According to binary-encounter-Bethe (BEB) theory on G0W0 levels//ωB97X-D3(BJ), gaseous MoO2Cl(NEt2) (name: chloro(diethylamido)dioxomolybdenum) (remark: not checked against measurements) has an electron-impact ionization rate coefficient (Maxwellian electrons, kT = 2 eV) of 3.8e-16 m³/s, an electron-impact ionization rate coefficient (Maxwellian electrons, kT = 3 eV) of 3.6e-15 m³/s, an electron-impact ionization rate coefficient (Maxwellian electrons, kT = 5 eV) of 2.7e-14 m³/s and an electron-impact ionization rate coefficient (Maxwellian electrons, kT = 10 eV) of 1.5e-13 m³/s.
According to binary-encounter-Bethe (BEB) theory on G0W0 levels//ωB97X-D3(BJ), gaseous BF3(PMe3) (name: trifluoro(trimethylphosphine)boron) (remark: not checked against measurements) has an electron-impact ionization rate coefficient (Maxwellian electrons, kT = 2 eV) of 1.4e-16 m³/s, an electron-impact ionization rate coefficient (Maxwellian electrons, kT = 3 eV) of 1.6e-15 m³/s, an electron-impact ionization rate coefficient (Maxwellian electrons, kT = 5 eV) of 1.4e-14 m³/s and an electron-impact ionization rate coefficient (Maxwellian electrons, kT = 10 eV) of 9.3e-14 m³/s.
At the binary-encounter-Bethe (BEB) theory on G0W0 levels//ωB97X-D3(BJ) level, gaseous InCl2(NH2) (name: amidodichloroindium) (remark: not checked against measurements) shows an electron-impact ionization rate coefficient (Maxwellian electrons, kT = 2 eV) of 2.8e-16 m³/s, an electron-impact ionization rate coefficient (Maxwellian electrons, kT = 3 eV) of 2.6e-15 m³/s, an electron-impact ionization rate coefficient (Maxwellian electrons, kT = 5 eV) of 1.8e-14 m³/s and an electron-impact ionization rate coefficient (Maxwellian electrons, kT = 10 eV) of 9.4e-14 m³/s.
According to binary-encounter-Bethe (BEB) theory on G0W0 levels//ωB97X-D3(BJ), gaseous W(CO)4(PMe3) (name: tetracarbonyl(trimethylphosphine)tungsten) (remark: not checked against measurements) has an electron-impact ionization rate coefficient (Maxwellian electrons, kT = 2 eV) of 2e-15 m³/s, an electron-impact ionization rate coefficient (Maxwellian electrons, kT = 3 eV) of 1.1e-14 m³/s, an electron-impact ionization rate coefficient (Maxwellian electrons, kT = 5 eV) of 5.2e-14 m³/s and an electron-impact ionization rate coefficient (Maxwellian electrons, kT = 10 eV) of 2.4e-13 m³/s.
According to binary-encounter-Bethe (BEB) theory on G0W0 levels//ωB97X-D3(BJ), gaseous CoCp(CO)(CNMe) (name: carbonyl(cyclopentadienyl)(methyl isocyanide)cobalt) (remark: not checked against measurements) has an electron-impact ionization rate coefficient (Maxwellian electrons, kT = 2 eV) of 1.5e-15 m³/s, an electron-impact ionization rate coefficient (Maxwellian electrons, kT = 3 eV) of 8.1e-15 m³/s, an electron-impact ionization rate coefficient (Maxwellian electrons, kT = 5 eV) of 4e-14 m³/s and an electron-impact ionization rate coefficient (Maxwellian electrons, kT = 10 eV) of 1.9e-13 m³/s.
According to binary-encounter-Bethe (BEB) theory on G0W0 levels//ωB97X-D3(BJ), gaseous AlMe(dmae) (name: (2-dimethylaminoethoxo)(methyl)aluminium) (remark: not checked against measurements) has an electron-impact ionization rate coefficient (Maxwellian electrons, kT = 2 eV) of 1.4e-15 m³/s, an electron-impact ionization rate coefficient (Maxwellian electrons, kT = 3 eV) of 7.3e-15 m³/s, an electron-impact ionization rate coefficient (Maxwellian electrons, kT = 5 eV) of 3.6e-14 m³/s and an electron-impact ionization rate coefficient (Maxwellian electrons, kT = 10 eV) of 1.6e-13 m³/s.
At the binary-encounter-Bethe (BEB) theory on G0W0 levels//ωB97X-D3(BJ) level, gaseous CH3CHF2 (name: 1,1-difluoroethane) (remark: not checked against measurements) shows an electron-impact ionization rate coefficient (Maxwellian electrons, kT = 2 eV) of 2.9e-17 m³/s, an electron-impact ionization rate coefficient (Maxwellian electrons, kT = 3 eV) of 4.3e-16 m³/s, an electron-impact ionization rate coefficient (Maxwellian electrons, kT = 5 eV) of 4.5e-15 m³/s and an electron-impact ionization rate coefficient (Maxwellian electrons, kT = 10 eV) of 3.3e-14 m³/s.
According to binary-encounter-Bethe (BEB) theory on G0W0 levels//ωB97X-D3(BJ), gaseous Rh(OAc) (name: (acetato)rhodium) (remark: not checked against measurements) has an electron-impact ionization rate coefficient (Maxwellian electrons, kT = 2 eV) of 6e-16 m³/s, an electron-impact ionization rate coefficient (Maxwellian electrons, kT = 3 eV) of 4.2e-15 m³/s, an electron-impact ionization rate coefficient (Maxwellian electrons, kT = 5 eV) of 2.4e-14 m³/s and an electron-impact ionization rate coefficient (Maxwellian electrons, kT = 10 eV) of 1.1e-13 m³/s.